First-principles data

Q: What does HSE06 give for a H_i-N_O pair in rhombohedral AlLaO3 [R-3c]?
A: The transition level above valence band (+5/+4) is 0.35 eV, the transition level below conduction band (+5/+4) is 5.12 eV, the transition level above valence band (0/-2) is 5.12 eV and the transition level below conduction band (0/-2) is 0.34 eV.

Task: estimate the r2SCAN with HSE06 band edges result for interstitial Rb in RbSmO2 [R-3m] (in the growth that favours it most) (remark: further charges may be stable).
Answer: formation energy with Fermi level in mid gap 2.73 eV

Q: What does r²SCAN give for CaAgAu2Ga2 [P-3m1]?
A: The field gradient Vzz (Au) is 15.9 ×10²¹ V/m², the field gradient's asymmetry (Au) is 0.00, the quadrupole coupling size (Au) is 211 MHz and the highest NQR line (Au) is 105 MHz.

Q: What does r²SCAN give for the U-Ni-Ru-Pt compound UNiRuPt [Pmmm]?
A: The field gradient Vzz (Pt) is -17.2 ×10²¹ V/m² and the field gradient's asymmetry (Pt) is 0.23.